Computed values

Crystal & Symmetry & Theory & Remark & Result \\
\hline
Nd5CuBi3 & P63/mcm & r²SCAN+rVV10 & - & ω_p 2.78 eV; RMS Fermi velocity 3.16 ×10⁵ m/s; ρ·λ 22.0 ×10⁻¹⁶ Ω m²; minimum plasma frequency 1.62 eV; largest principal value of ω_p 4.23 eV; ρ × λ (best axis) 9.98 ×10⁻¹⁶ Ω m² \\
Fe2 P1 Sn1 & Pmmn & r²SCAN & metallic, and in good metals electrons carry most of the heat & B/G 1.35; speed of longitudinal sound waves 5.01 km s⁻¹; shear sound velocity 3.06 km s⁻¹; mean sound velocity v_m 3.38 km s⁻¹; Θ_D 408 K; lower limit of lattice thermal conductivity 1.0 W/mK \\
ordered YAgTe₁.₅S₀.₅ & Cm & r²SCAN+rVV10 shifted to the HSE06 gap & - & refractive index n (λ → ∞) 3.02; optical dielectric constant 9.11; refractive index at a wavelength of 589 nm 3.64; Δn (long-wavelength limit) 0.091; double refraction for 589 nm light 0.165; lowest photon energy with direct absorption coefficient α_dir ≥ 1 μm⁻¹ 1.80 eV \\
C₁₂H₁₂CuN₂O₂S & P1̄ & r²SCAN+rVV10 & - & unsigned quadrupole coupling constant (QCC) of S 35.4 MHz; highest NQR transition frequency for S 17.7 MHz \\
Ca3 N6 Np1 Pu2 & C2/m & HSE & - & calculated band gap 0.97 eV \\
C28H40Cl4N2Nb & P1 & HSE & - & calculated direct gap E_g^dir 1.92 eV \\
Al3 Cr1 Mg2 S8 & R3̄m & r²SCAN & - & linear pressure coefficient of E_g 17.5 meV/GPa; calculated change in band gap per unit volumetric strain -1.54 eV; calculated slope of the minimum direct gap vs. ln(V/V_0) -1.32 eV; volume scaling exponent of the magnetic moment 0.30; bulk modulus 87.6 GPa \\
Ba1 Ga4 Rh1 & Pmma & r²SCAN & - & shortest Rh–Ga bond length 2.36 Å; shortest Ba–Ga bond length 3.34 Å \\
Ag1 Pd6 Ta1 & P4/mmm & r²SCAN & - & V_zz at the Ta nucleus -3.95 ×10²¹ V/m²; (V_xx − V_yy)/V_zz at the Ta site 0.00; unsigned quadrupole coupling constant (QCC) of Ta 303 MHz; highest NQR transition frequency for Ta 64.8 MHz; V_zz at the Ag nucleus 1.82 ×10²¹ V/m²; (V_xx − V_yy)/V_zz at the Ag site 0.00 \\
Ag1 Ba1 Cl5 Cs2 & Cmc2₁ & r²SCAN+rVV10 & - & conduction-band density-of-states effective mass 0.49 m_e; conduction-band effective DOS at 300 K 8.7e+18 cm⁻³; energy difference between the first and second conduction bands 0.46 eV; hole effective mass 2.8 m_e; valence band DOS mass 3.8 m_e; effective density of states in the valence band at 300 K 1.9e+20 cm⁻³ \\
Ba1 Li2 Se4 Ti1 & I4̄2m & r²SCAN+rVV10 & - & m_h* (ab plane) 0.82 m_e; effective mass of holes in the c direction 0.76 m_e \\
Ge4 Pd6 Sr1 & P6̄m2 & r²SCAN & - & Pd 4d orbital occupancy per atom 9.3; normalized first moment of the occupied Pd 4d projected density of states about E_F -3.66 eV; Ge 4s orbital occupancy per atom 1.5; normalized first moment of the occupied Ge 4s projected density of states about E_F -9.15 eV; Ge 4p orbital occupancy per atom 2.8; normalized first moment of the occupied Ge 4p projected density of states about E_F -3.91 eV \\
F6 Mg1 Mn4 O4 & P1 & HSE & - & calculated band gap 3.49 eV \\
C36H26Cd2Cl4N8 & P-1 & r²SCAN+rVV10 & - & H 1s orbital occupancy per atom 0.7; DOS-weighted average of E − E_VBM over occupied H 1s states -6.34 eV; Cl 3p orbital occupancy per atom 5.7; DOS-weighted average of E − E_VBM over occupied Cl 3p states -1.75 eV \\
La3 O1 P1 Sb1 & P2₁/m & r²SCAN+rVV10 & - & 400–700 nm absorption cross section per volume of a sphere in water in the small-particle limit 11 μm²/μm³; 700–1350 nm absorption cross section per volume of a sphere in water in the small-particle limit 6.9 μm²/μm³ \\
Cu2TaGe & P4/mmm & r²SCAN & metallic, and in good metals electrons carry most of the heat & B/G 2.13; speed of longitudinal sound waves 5.04 km s⁻¹; shear sound velocity 2.71 km s⁻¹; mean sound velocity v_m 3.02 km s⁻¹; Θ_D 374 K; lower limit of lattice thermal conductivity 1.0 W/mK \\
Co2 Y1 & P6/mmm & r²SCAN & - & mean Bader charge on yttrium atoms 1.69 e; mean Bader charge on cobalt atoms -0.85 e \\
At1 Br5 Tl6 & C2/m & r²SCAN+rVV10 & - & electron effective mass at 3° from [101̄] 0.34 m_e; electron effective mass perpendicular to that direction 0.31 m_e \\
Mg1 Rh4 Sn3 & I4/mmm & r²SCAN & - & interband imaginary permittivity ε″ at 0.5 eV 74; interband imaginary permittivity ε″ at 0.75 eV 33; interband imaginary permittivity ε″ at 1 eV 18; interband imaginary permittivity ε″ at 1.25 eV 14; interband imaginary permittivity ε″ at 1.5 eV 14; interband imaginary permittivity ε″ at 2 eV 13 \\
Cr1 Si4 Ta1 & C2/m & r²SCAN & - & C46 4.4 GPa \\
TiNbGe & I4/mmm & r²SCAN & - & ρλ figure of merit along the worst transport axis 16.0 ×10⁻¹⁶ Ω m² \\
Bi1 S4 Sc1 Tl2 & P2/m & r²SCAN with spin–orbit coupling & - & valence-band spin-splitting energy 0.00 meV; linear-in-k valence-band spin-splitting parameter 0.00 eV Å; spin-splitting energy ΔE (CB) 0.00 meV; SOC-induced spin-splitting parameter α (conduction band) 0.00 eV Å \\
FrBCl4 & Pmn21 & r²SCAN+rVV10 shifted to the HSE06 gap & - & refractive index n (λ → ∞) 1.64; optical dielectric constant 2.68; refractive index at a wavelength of 589 nm 1.65; Δn (long-wavelength limit) 0.016; double refraction for 589 nm light 0.017; Abbe value 54 \\
Al1 Cu1 Rh1 Sc1 & F4̄3m & r²SCAN & - & interband imaginary permittivity ε″ at 0.5 eV 73; interband imaginary permittivity ε″ at 0.75 eV 50; interband imaginary permittivity ε″ at 1 eV 15; interband imaginary permittivity ε″ at 1.25 eV 13; interband imaginary permittivity ε″ at 1.5 eV 17; interband imaginary permittivity ε″ at 2 eV 7.5 \\